Computed values

cobalt silicide CoSi₂ (Fm3̄m, no. 225), random substitution of silicon by sulfur, 2.9 defects per 100 lattice sites, i.e. 4% of the Si sublattice by DFT (PBEsol) -> shortest distance from S to the nearest S 2.84 Å, shortest distance from S to the nearest Co 2.18 Å, shortest distance from S to the nearest Si 2.64 Å, shortest distance from Co to the nearest Co 3.44 Å, shortest distance from Co to the nearest Si 2.24 Å, shortest distance from Si to the nearest Si 2.53 Å
monoclinic ZrO₂, Be replacing Zr (Be_Zr), total spin moment of 1 μB in the -1 charge state and 0 μB in the -2 charge state by r2SCAN meta-GGA (remark: it has rearranged away from the named sites; one charge is never the lowest (negative U); such values missed their lab check) -> effective phonon energy (charge -1, along the -1/-2 configuration coordinate) 31 meV, relaxation energy (charge -2, from the geometry of charge -1) 1.23 eV, Huang Rhys factor (charge -2, from the geometry of charge -1) 27, effective phonon energy (charge -2, along the -1/-2 configuration coordinate) 40 meV, emission width at 0 K (electron capture at charge -1) 0.62 eV
slab model of the tetragonal Hf₀.₅Zr₀.₅O₂ (001) surface (P42/nmc, free-standing, 4 cation layers), hkl for a 3.6 × 3.6 × 5.2 Å cell, Hf/Zr planes alternating, 2 × (O → 2 F) per face per 26 Å² by r2SCAN+rVV10 (remark: not checked against measurements; the film left that phase as it relaxed, and what it became depends on the search; the bare film is only metastable) -> energy change from the bare film (per O replaced by 2 F, taking up HF and giving off H2O, negative if favorable) -2.464 eV
amorphous InGaZnO₄ surface model (OH coverage = 6.9 nm⁻²), band of the umbrella of CH3 bonded to Si (2 modes per cell) at the reacting site after the step O-H* + O-SiMe2(NMe2)* → (O)2SiMe2* + HNMe2 (earlier: SiMe2(NMe2)2 binds at O-H and loses NMe2 as HNMe2), cell area 1.2 nm² by rev-vdW-DF2 (remark: not checked against measurements; one small patch, and a learned potential made the glass; the product may have lower forms) -> infrared intensity (per cell, field normal to the surface) 27 km/mol
CaMgSi₂O₆ glass, reaction Ca-O + HF → Ca-F + H-O of one molecule with one Ca-O bond, at one typical 2.43 Å bond of the attacked CaO7 unit, leaving-group O attached to 1 Si and 3 Ca, its other bonds at 105°, 110° and 117° to this one by rev-vdW-DF2 on r2SCAN+rVV10 geometries (remark: barely checked against measurements; a learned potential made the glass; other bonds change too; probably about 0.2 eV too low, to judge by coupled cluster on molecules; the search is unsure in glasses with a metal) -> transition-state energy (relative to the free gas and the empty glass) 0.26 eV, activation barrier (from the molecule's lowest state beside the bond) 0.79 eV
amorphous In-Ga-Zn-O (In:Ga:Zn = 1:2:1), H atom (neighbours Ga at 1.58 Å (which has 3 O), Ga at 1.99 Å (3 O); nearest O at 2.66 and 2.67 Å) at an O vacancy holding one H (charge 0; as H on metal; the missing O was bonded to 2 Ga and 1 Zn; nearest metals Ga at 1.7 Å, Ga at 1.9 Å, Zn at 2.6 Å, Ga at 3.0 Å and Ga at 3.2 Å) by LAK on r2SCAN geometries (remark: not checked against measurements; a learned potential made the glass; it may ionize in a larger cell; this form is never the stable one in HSE06) -> isotropic ¹H hyperfine coupling 14.4 MHz, principal ¹H hyperfine value (smallest in size) 4.2 MHz, principal ¹H hyperfine value (middle in size) 4.4 MHz, principal ¹H hyperfine value (largest in size) 34.6 MHz
amorphous In-Ga-Zn oxide (In:Ga:Zn = 4:1:1), O atom (bonded to 4 In; to 3 In without the defect; 3.15 Å from the defect) at an O vacancy (charge +2; the missing O was bonded to 3 In; nearest metals In at 2.3 Å, In at 2.4 Å, In at 2.8 Å, In at 3.6 Å and In at 3.6 Å) by r2SCAN meta-GGA (remark: such values missed their lab check; a learned potential made the glass; includes a lasting rearrangement of the glass; the sign means little, as η is near 1) -> quadrupole coupling C_Q of ¹⁷O 2.78 MHz, field-gradient asymmetry η 0.98
gas-phase protolysis MnCp2 + HCl → MnCpCl + CpH by r2SCAN-D4//ωB97X-D3(BJ) (remark: the same calculation in ωB97M-V missed its lab check on transition metals' reaction enthalpies; a ground state's spin is unsure) -> reaction enthalpy at 298 K -54.5 kJ/mol
Ru(101̄0) slab, initially bare, with N surface coverage of 2.2 atoms per square nanometre, removal of one surface atom as Ru(g), 0.92 nm² surface cell by RPBE//r2SCAN+rVV10 (remark: not checked against measurements; an upper bound; r2SCAN+rVV10's magnetism here may be an artefact) -> removal energy (at the easiest site found, with any ligands taken from the surface) 6.94 eV
gallium zinc oxide (amorphous, 1 Ga per 2 Zn), Ga atom (bonded to 4 O; 3.78 Å from the defect) at an O vacancy holding one H (charge +1; as H on metal; the missing O was bonded to 3 Ga; nearest metals Ga at 1.8 Å, Ga at 1.9 Å, Ga at 2.5 Å, Zn at 3.4 Å and Zn at 3.6 Å) by r2SCAN meta-GGA (remark: such values missed their lab check; a learned potential made the glass; includes a lasting rearrangement of the glass) -> quadrupole coupling C_Q of ⁷¹Ga 23.4 MHz, field-gradient asymmetry η 0.78
amorphous In-Ga-Zn-O (In:Ga:Zn = 2:3:1), O atom (of a hydroxyl; neighbours Ga at 1.91 Å (which has 4 O), Ga at 1.98 Å (5 O), In at 2.50 Å (6 O); H at 0.983 Å; 0.98 Å from the defect) at interstitial H (charge +1; as a hydroxyl; nearest metals Ga at 2.4 Å, Ga at 2.5 Å, Ga at 2.8 Å, Ga at 2.8 Å and In at 3.2 Å) by r2SCAN with half a core hole (remark: such values missed their lab check; a learned potential made the glass) -> shift of the onset of the O K-edge absorption (relative to the same atom without the defect) 2.50 eV, shift of the centroid of the O K-edge absorption (relative to the same atom without the defect) 1.50 eV
La₂Si₂O₇ glass, reaction Si-O + HCl → Si-Cl + H-O of one molecule with one Si-O bond, local environment of one typical 1.69 Å bond: 4 O around the attacked Si, 2 Si and 1 La around the leaving O, whose remaining bonds make 90° and 135° with that bond by PBE0-D3(BJ) on r2SCAN+rVV10 geometries (remark: a learned potential made the glass; the highest of 3 saddles; leaves out any barrier to the bond's final parting) -> computed gap of the cell at Γ (at the transition state) 6.01 eV
bare ZrN(100) following oxygen adsorption, 14.3 × 10¹⁴ cm⁻² O added, 0.84 nm² surface cell by r2SCAN+rVV10 (remark: a rebuilt layer, which a real surface needn't reach; the slab may be too thin) -> mean Bader charge before the modification (surface Zr bonded to 1 O of the added atoms) 1.91 e, mean Bader charge after the modification (surface Zr bonded to 1 O of the added atoms) 2.34 e, mean length of the intact back bonds to N before the modification (surface Zr bonded to 1 O of the added atoms) 2.306 Å, mean length of the intact back bonds to N after the modification (surface Zr bonded to 1 O of the added atoms) 2.120 Å
oxygen vacancy near the SiO₂/Si(111) interface, within a-SiO₂, 2.5 Å beyond interface 2, first shell of 2 Si by HSE06 hybrid DFT (remark: one site in one model; one charge is only metastable; the carrier is trapped on other atoms nearby; its rebonding leaves an atom further out short of a bond; the defect moves or rebonds away from this site; this method missed its lab check; includes rebonding) -> mass-weighted displacement ΔQ between the charge states (+1/0) 11.6 amu^½ Å
wurtzite ZnO, Cr replacing Zn (Cr_Zn), charge +1, spin 3/2, about Cs symmetry, nucleus: Zn with 4 O at 1.96 to 2.04 Å, 3.28 Å from the atom with the most spin, mean of 3 alike by PBEsol on HSE06 geometries (remark: the isotropic part lacks core polarization) -> isotropic ⁶⁷Zn hyperfine coupling a 5.07 MHz, axial ⁶⁷Zn hyperfine coupling b (A∥ = a + 2b) 0.18 MHz
gaseous SbOBr2, name: dibromooxoantimony by binary-encounter-Bethe (BEB) theory on G0W0 levels//ωB97X-D3(BJ) (remark: this method missed its lab check) -> peak total electron-impact ionization cross section 14.0 Å²